Computed values

PBE+U predicts that trigonal Na3Gd3WSi4 (P3m1) has a largest spin moment on one atom of 6.980 μB.

LDA predicts that trigonal VSn2S3Se3 (P3m1) (uniaxial [1-100] strain of -3.6%) has a density of states within about 0.2 eV of the Fermi level of 0.256 states/eV per atom, a spin polarisation near the Fermi level of 48.86 % and a largest spin moment on one atom of 1.024 μB.

MACE-MPA-0 (machine-learned potential) predicts that rhombohedral CuCdSn2O6 (R3) has an energy of formation of -1.39 eV/atom.

LDA gives ScAlN2 (C2/m) (remark: doubtful: it includes the strain energy of another functional's geometry) an energy relative to the Cm order of -17.51 meV/atom.

PBEsol gives orthorhombic CoNiB (Fmmm) (16 GPa) a volume of 8.0 Å³/atom.

AM05 gives rhombohedral Co3PdNi3 (R3) (remark: doubtful: it includes the strain energy of another functional's geometry) an energy of formation of 0.04 eV/atom.

PBEsol gives rhombohedral Co3NiSi8 (R-3m) a lattice constant a of 3.762 Å, a lattice constant c of 36.93 Å, a density of 5.065 g/cm³, a mean distance to the nearest neighbour of 2.283 Å, a shortest distance from Si to its first shell of neighbours of 2.261 Å and a longest distance from Si to its first shell of neighbours of 2.671 Å.

MS2 gives TaNbO5 (Pmn21) (remark: doubtful: it includes the strain energy of another functional's geometry) an energy of formation of -2.76 eV/atom.

PBEsol predicts that SnGeSi2O8 (C2) has a volume of 15.4 Å³/atom.

SevenNet-0 (machine-learned potential) predicts that cubic CoNi3W8 (Pm-3m) has an elastic constant C11 of 233.8 GPa, an elastic constant C12 of 205.8 GPa and an elastic constant C44 of -63.32 GPa.

Tersoff (force field) predicts that GeSi11 (Pmm2) (+2% uniaxial strain along [010]) (remark: without LO-TO splitting) has a top optical phonon of 528 cm-1.

r²SCAN+D3(BJ)-ATM gives trigonal Bi3Te2O (P-3m1) an energy of formation of -0.31 eV/atom.

r2SCAN predicts that MgCu2-type ScAl2 (9 GPa) has a density of states within about 0.2 eV of the Fermi level of 0.535 states/eV per atom.

PBEsol predicts that tetragonal GaAl2 (I4/mmm) has a lattice constant a of 2.895 Å, a lattice constant c of 11.91 Å, a density of 4.113 g/cm³ and a mean distance to the nearest neighbour of 2.839 Å.

LDA predicts that PtNi2 (I4/mmm) (+1.6% uniaxial strain along [110]) has a net moment of 0.54 μB/atom.

PBE gives ZrSiN2O (Cc) (remark: doubtful) a hole mass (harmonic mean over directions) of 1.960 m_e.